First-principles data

SiC (space group P6_3mc), lithium interstitial at the 30-degree Si-core basal-plane Shockley partial, 4H polytype, Burgers vector 1/3⟨1-100⟩, line along ⟨11-20⟩, glide plane (0001), core structure: glide set, with its core atoms paired along the line, one defect per 12.3 Å of line by r2SCAN => shortest interatomic distance to Li at the core in charge state +1 2.04 Å, Löwdin Q(Li), core site, charge state +1 0.79 e, distance r from the core center, most stable site, charge state +1 0.8 Å, excess Voronoi volume of its most stable site in the clean dislocation core, for charge state +1 5.3 %
Si self-diffusion along the Σ3 (111)[1-10] symmetric tilt grain boundary in diamond-cubic Si, charge 0 by r2SCAN (remark: not checked against measurements; a filled level lies in the conduction band, so the defect's own charge may not be the cell's; not relaxed in its magnetic state) => activation energy in the easiest direction minus the bulk value -0.27 eV
amorphous oxide of In and Ga in the atomic ratio 1:2, O atom (bonded to 2 In and 1 Ga; to 1 In and 2 Ga without the defect; 2.45 Å from the defect) at interstitial H (charge -1; as a hydroxyl; nearest metals Ga at 2.3 Å, Ga at 2.4 Å, Ga at 2.6 Å, Ga at 3.0 Å and In at 3.3 Å) by r2SCAN (remark: not checked against measurements; a learned potential made the glass; metals trap two of the electrons, and in HSE06 such forms are almost never as stable as charge +1; without the cell's charged background, about 0.2 eV higher per unit of positive charge; with the core hole its sign may differ) => initial-state O 1s core-level shift (CLS) from the mean O binding energy in the defect-free film -0.29 eV, initial-state O 1s core-level shift (CLS) from the same atom's binding energy in the pristine structure -0.50 eV
otherwise unpassivated GaSb(110) surface, reaction AsH3(g) + Cl* → AsH2* + HCl(g) (exchange with a surface group; the molecule's H atom bonds to the surface group's Cl atom, and the rest of the molecule stays on the surface) at a surface Ga atom, neighbouring Sb capped by H, 1.58 nm² simulation cell by HSE06-D3(BJ)//r2SCAN+rVV10 (remark: not checked against measurements) => adsorption energy before reaction (negative if bound) -1.01 eV, reaction energy from separated reactants to separated products 0.41 eV, reaction energy from separated reactants to adsorbed products, before desorption -0.19 eV, desorption energy of the gaseous product 0.60 eV
AlH2(CH3O)* on Al-terminated D0₂₃ (tI16) ZrAl3(110) by r2SCAN+rVV10//rev-vdW-DF2 (remark: the same calculation in rev-vdW-DF2 missed its lab check) => adsorption energy ΔE_ads (exothermic negative) -2.77 eV, E_form using solid Al and CH4, H2O and H2 gases as references -1.28 eV
sphalerite (ZnS), interstitial Ni (Ni_i) diffusion, path: the lowest for long-range travel, charge 0 by PBEsol (remark: not checked against measurements) => migration energy 0.62 eV, migration volume (positive if pressure raises the barrier) 0.5 Å^3, dE_m/dε for in-plane biaxial strain, (001) plane (ε > 0 in tension, min. over orientations) -5 meV/%, dE_m/dε for in-plane biaxial strain, (001) plane (ε > 0 in tension, max. over orientations) -1 meV/%, lowest (signed) strain coefficient of the migration energy among orientations, under uniaxial tension along [110] -20 meV/%, max. dE_m/dε over orientations (uniaxial stress ∥ [110], tensile ε > 0) 19 meV/%
amorphous In-Ga-Zn oxide (In:Ga:Zn = 2:3:1), O atom (neighbours Ga at 1.89 Å (which has 3 O), Ga at 1.98 Å (5 O), Zn at 2.04 Å (4 O), Zn at 2.24 Å (5 O); 3.48 Å from the defect) at an O vacancy holding one H (charge 0; as H on metal; the missing O was bonded to 2 In, 1 Ga and 1 Zn; nearest metals In at 2.0 Å, Zn at 2.2 Å, Ga at 2.4 Å, In at 2.9 Å and Ga at 3.5 Å) by LAK on r2SCAN geometries (remark: a learned potential made the glass; it may ionize in a larger cell; this form is never the stable one in HSE06) => integrated s spin density within the atom's PAW sphere 0.008 electrons, p component of the local spin magnetization in the PAW sphere 0.101 electrons
reaction RhH(PF3)2* + H* → Rh(PF3)2* + H2* on the Al/Rh-terminated RhAl(110) surface by harmonic transition-state theory on r2SCAN+rVV10//rev-vdW-DF2 (remark: the same calculation in rev-vdW-DF2 missed its lab check on barriers; only an estimate, as no saddle converged) => log10(kf/s⁻¹) at 200 °C, per site at unit coverages 8.7, log10(kf/s⁻¹) at 300 °C, per site at unit coverages 9.5, log10(kf/s⁻¹) at 400 °C, per site at unit coverages 10.1, log10(k_rev/s⁻¹) at 300 °C, per site at unit coverages 11.3
BAs (space group F-43m), substitutional Zn solute on the B site at a coherent (111) twin boundary, rotational twin, q = -1, referenced to the corresponding bulk site on the polar fault's low-energy side by r2SCAN (VASP) (remark: not checked against measurements; uncertain by about 0.005 eV from the potential step across the fault) => E_site (hexagonal stacking, 1.1 Å from the fault midplane toward the anion face) -0.092 eV, E_seg (cubic stacking, 1.7 Å from the fault midplane toward the cation face) -0.067 eV, relative energy of the site in a cubic-stacked layer 3.8 Å from the fault centre towards the anion-terminated face 0.048 eV, E_seg (cubic stacking, 4.5 Å from the fault midplane toward the cation face) 0.009 eV, relative energy of the site in a cubic-stacked layer 6.6 Å from the fault centre towards the anion-terminated face 0.027 eV
third transition state in the aqueous cleavage of the Si-Si bond of SiH2(NH2)-SiH3 (a cluster model of silicon-rich nitride) by F⁻, 3 further explicit waters, etchant at 1 mol/L, associative path; at this point: Si-O forms by ωB97M-V/SMD//B3LYP-D4 => WBI(Si–Si_leaving) 0.91, partial charge on the central Si from IAO population analysis 0.92 e, IAO charge on the leaving Si 0.30 e, Wiberg bond order of the Si–O bond being formed 0.15
a free-standing (011) film of 8 cation layers cut from monoclinic (P21/c) Hf0.5Zr0.5O2, Hf and Zr in alternate planes, with 1 × (3 O replaced by 2 N) on each face per 38 Å² cell by r2SCAN+rVV10 (remark: not checked against measurements) => mean N–cation separation for N bonded to 4 cations in the interior of the film 2.12 Å, mean q_Bader of N (4 cation neighbours, interior of the film) -1.63 e
Ni(Me-amd) adsorbed on Ni/Si-terminated NiSi(010) (axes b < a < c), Me-amd: N,N'-dimethylacetamidinate by optB88-vdW//rev-vdW-DF2 (remark: the same calculation in rev-vdW-DF2 missed its lab check) => E_form using solid Ni and CH4, NH3 and H2 gases as references 1.95 eV
fluorinated (110) face of rutile-phase SnO2 carrying 9.3 fluorine atoms per square nanometer, reaction Sn(HCOO)4* → Sn vacancy + Sn(HCOO)4(g) at a top Sn atom (originally bonded to 5 O and 1 F), 1.29 nm² surface cell by r2SCAN+rVV10 (remark: not checked against measurements; a state may be metastable; sensitive to the slab's thickness) => etch product desorption energy 2.82 eV
adsorbate-free Mo(110), band of the antisymmetric C-H stretch of CH3 bonded to C (4 modes per cell) at the reacting site after the step AlMe2(OiPr) → AlMe(OiPr)* + Me*, cell area 1.1 nm² by rev-vdW-DF2 (remark: such values missed their lab check in r2SCAN+rVV10; the product may have lower forms) => harmonic freq. (intensity-weighted avg.) 2995 cm⁻¹
the third intermediate in the aqueous cleavage of the Si-O bond of SiF3-OTi(OH)3 (a cluster model of a silicate of Ti) by HF2⁻, 3 further explicit waters, etchant at 1 mol/L, associative path; at this point: adduct by B3LYP-D4/C-PCM => Si-O bond distance (bond to the leaving group) 1.810 Å
SiO2 with an underlying Si3N4 layer, N atom (bonded to 4 Si at 1.84 to 2.01 Å; 4.4 Å from the defect's centre; 5.3 Å into the amorphous Si3N4 from the other interface) at an N vacancy (charge +1; 6.2 Å into the amorphous Si3N4 from the interface) in a stack by PBEsol ΔSCF on HSE06 geometries (remark: atoms' shifts narrowly missed their lab check; one small model of the interface) => nitrogen 1s binding energy minus its average over the interior of the amorphous Si3N4 lacking the defect 1.82 eV, initial-state term of the N 1s XPS chemical shift, measured from the mean peak position within the amorphous Si3N4 layer of the model without the defect 2.20 eV, core-hole relaxation contribution to the N 1s chemical shift vs. the defect-free a-Si3N4 interior average -0.38 eV
single Sn atom adsorbed at an A-type, square-microfaceted step of Pd(111) by transition-state theory on RPBE with PBEsol's prefactor (remark: the same calculation in r2SCAN+rVV10 missed its lab check on barriers; the slab's magnetism may be an artefact) => downhill hop rate across the step edge, per path, 25 °C 960 s⁻¹, downhill hop rate across the step edge, per path, 100 °C 69000 s⁻¹, downhill hop rate across the step edge, per path, 250 °C 8.9e+06 s⁻¹, downhill hop rate across the step edge, per path, 400 °C 1.3e+08 s⁻¹
BN (space group F-43m), substitutional Ni on the B site (NiB), charge 0, spin 3/2, about Td symmetry, nucleus: N with 4 B at 1.55 to 1.57 Å, 3.97 Å from the atom with the most spin, mean of 12 alike by HSE06 => a_iso(¹⁴N) 1.34 MHz, nitrogen-14 anisotropic hyperfine parameter (A∥ − a)/2 0.36 MHz, CQ(¹⁴N) -0.27 MHz, EFG asymmetry parameter η 0.16, spin-up minus spin-down electron count in the atom's Voronoi cell 0.014 electrons, PAW-sphere s spin population of the atom 0.001 electrons
Si-N bond breaking by HF2⁻(aq) in SiCN modeled as a SiF3-N(CH3)2 cluster, associative pathway, 3 additional explicit waters, etchant concentration 1 mol/L by LC-ωPBE-D3(BJ)/SMD//B3LYP-D4 (remark: this method missed its lab check) => relative Gibbs energy of intermediate 3 (adduct, 25 °C, separated reactants = 0) -107.1 kJ mol⁻¹, Gibbs free energy of the fourth transition state (Si-N bond cleavage) relative to the separated reactants at 25 °C -43.7 kJ mol⁻¹, product-complex free energy at 25 °C, referenced to the free reactants -120.1 kJ mol⁻¹
elementary step SiH3N(CH3)2* → SiH2N(CH3)2* + H* on the Si termination of NiSi2(111) at 8.7 nm⁻² Cl precoverage, surface cell area 1.15 nm² by harmonic transition-state theory on optB88-vdW//rev-vdW-DF2 (remark: the same calculation in rev-vdW-DF2 missed its lab check on clean surfaces' barriers; the surface itself rearranges; the layer rearranges into a higher form than its reference, and a lower one may exist; may be too fast, as any rise to the separated fragments isn't counted) => decadic logarithm of the forward rate coefficient in s⁻¹ at 200 °C -3.8, decadic logarithm of the forward rate coefficient in s⁻¹ at 300 °C -1.1, decadic logarithm of the forward rate coefficient in s⁻¹ at 400 °C 0.7, common logarithm of the reaction probability per surface collision from the gas phase at 300 °C, layer blocking not included -12.9
wurtzite AlN (space group P63mc), Mg on Al's site next to Zn on Al's site, charge -1, spin 1/2, about Cs symmetry, nucleus: Al with 4 N at 1.86 to 1.90 Å, 1.86 Å from the atom with the most spin, mean of 2 alike by r2SCAN on HSE06 geometries (remark: the isotropic part lacks core polarization) => isotropic hyperfine parameter a for ²⁷Al -23.0 MHz, ²⁷Al anisotropic hyperfine constant b (A∥ = a + 2b) 0.47 MHz
non-crystalline SiOₓ of composition x = 1.75 (Si40O70 cell), reaction Si-O + HCl → Si-Cl + H-O of one molecule with one Si-O bond, lowest identified by screening such bonds by r2SCAN+rVV10 (remark: this method missed its lab check on reaction energies; the glass is a bond-switching model) => product-state energy with the free molecule plus empty glass as the zero of energy (negative = more stable) -0.36 eV
antipolar o-Hf0.75Zr0.25O2 (Pbca) with Ti substituted at 3.12% of the cation sites, stress-free, Hf23Zr8TiO64 SQS supercell, one configuration by r2SCAN+rVV10 (remark: not checked against measurements) => minimum pseudocubic lattice parameter 4.992 Å, middle pseudocubic lattice parameter 5.050 Å, max(apc, bpc, cpc) 5.221 Å
WS2, PKA on the W sublattice, 2H phase, S coordination 6, 150 atoms, 0 K, r2SCAN+rVV10 a and c, Miller-Bravais recoil direction [0.69 0.31 -1 -0.51], 31° from the nearest bond, impact parameter 1.2 Å relative to the S atom 2.1 Å ahead, one trajectory, recoil energy 17.2 eV by r2SCAN molecular dynamics => recoil atom kinetic energy after 10.66 fs 14.44 eV, recoil atom kinetic energy after 13.55 fs 12.96 eV, recoil atom kinetic energy after 19.87 fs 9.65 eV, recoil atom kinetic energy after 28.96 fs 6.59 eV, recoil atom kinetic energy after 43.37 fs 5.10 eV, recoil atom kinetic energy after 62.43 fs 4.38 eV
bare hexagonal La2O3(0001), ordered monolayer of the carboxylic acid C9H18O2 (R-COOH → RCOO* + H*, R = octyl, H* on a surface anion) by rev-vdW-DF2 (remark: not checked against measurements; a small difference, which magnifies errors; at one density or more, includes a rearrangement of the surface) => reaction energy ΔEr per molecule inserted into the monolayer (from 2.99 to 3.74 molecules/nm², negative if downhill) -2.9 eV, reaction energy ΔEr per molecule inserted into the monolayer (from 3.74 to 4.99 molecules/nm², negative if downhill) -1.4 eV
amorphous In-Ga-Zn oxide (In:Ga:Zn = 5:1:6), Zn atom (bonded to 4 O; 2.83 Å from the defect) at an O vacancy holding two H (charge 0; as one H on metal and a hydroxyl; the missing O was bonded to 2 In and 1 Ga; nearest metals Ga at 1.9 Å, In at 2.3 Å, In at 2.5 Å, Zn at 3.2 Å and Zn at 3.8 Å) by r2SCAN (remark: not checked against measurements; a learned potential made the glass; it may ionize in a larger cell; with the core hole its sign may differ) => initial-state Zn 1s core-level shift (CLS) from the mean Zn binding energy in the defect-free film 0.27 eV, initial-state Zn 1s core-level shift (CLS) from the same atom's binding energy in the pristine structure 0.05 eV
gas-phase dissociation AsMe2(tBu)⁺ → AsMe2⁺ + tBu by ωB97M-V//ωB97X-D3(BJ) (remark: not checked against measurements) => dissociation energy at 0 K 2.55 eV
Ir(EtCp) adsorbed on Ir(100) by rev-vdW-DF2 (remark: this method missed its lab check) => formation energy, ΔE_form, using solid Ir, CH4 gas and H2 gas as references 4.77 eV
TiB2 (space group P6/mmm), K diffusing by the vacancy mechanism, on the Ti sublattice, in a pair with one Ti vacancy by r2SCAN (remark: not checked against measurements; activation energies built on it missed their lab check) => Em in the (001) plane 5.17 eV, Em (3D), upper bound 8.67 eV, E_saddle,max (solute hops) − E_min (solute–vacancy pair) 1.43 eV
hydroxylated m-ZrO2(-111) at a bridging OH coverage of 4.5 nm⁻², S atom (bonded to 3 O and C) of intact adsorbed MeSO3H, θ = 0.75 nm⁻² by PBEsol ΔSCF on r2SCAN+rVV10 geometries (remark: its lab check passed, but had no case like this; at best metastable, as a reacted form is lower; a bond of the surface opens) => S 2p3/2 BE (vs. E_vac of the adsorbate-free surface, one-point calibration to experiment) 173.20 eV
HCHO/Ru(0001) precovered with cod at a density of 1.3 nm⁻², 1.59 nm² cell, cod: 1,5-cyclooctadiene by RPBE//rev-vdW-DF2 (remark: the same calculation in rev-vdW-DF2 missed its lab check on clean surfaces) => adsorption energy ΔE_ads (exothermic negative) -0.57 eV
GaAs, substitutional S on the As site next to H in an interstitial position (S_As–H_i), charge +1, spin 1/2, about C3v symmetry, nucleus: Ga with 4 As at 2.44 to 2.45 Å, 5.86 Å from the atom with the most spin, mean of 3 alike by DD-PBE0 on HSE06 geometries (remark: this charge is never the stable one) => spin-up minus spin-down electron count in the atom's Voronoi cell 0.005 electrons